Compound  Space group  Case  Functional  Remark  Principal ¹⁷⁷Hf hyperfine value (smallest in size) [MHz]  Principal ¹⁷⁷Hf hyperfine value (middle in size) [MHz]  Principal ¹⁷⁷Hf hyperfine value (largest in size) [MHz]
monoclinic HfO2  P21/c  Sn on Hf's site next to W on Hf's site, charge +1, spin 1/2, about C1 symmetry, nucleus: Hf with 7 O at 2.03 to 2.24 Å, 3.29 Å from the atom with the most spin  HSE06 hybrid DFT  hardly checked against measurements for such a metal; the isotropic part lacks core polarization  5.89  6.20  7.16